## CoAl in Pm-3m, strained along the (110) plane normal, no lateral cell relaxation
r2SCAN results
remark: run without spin, though a magnetic state lies lower at the highest stress; past the first instability in r2SCAN
bond distance r_Co–Al (bond with the largest elongation, ε_tensile = 15%): 2.692 Å
bond distance r_Co–Al (bond with the largest elongation, ε_tensile = 18%): 2.743 Å
bond distance r_Co–Al (bond with the largest elongation, ε_tensile = 21%): 2.794 Å
bond distance r_Co–Al (bond with the largest elongation, ε_tensile = 24%): 2.846 Å
bond distance r_Co–Al (bond with the largest elongation, ε_tensile = 27%): 2.898 Å
bond distance r_Co–Al (bond with the largest elongation, ε_tensile = 30%): 2.951 Å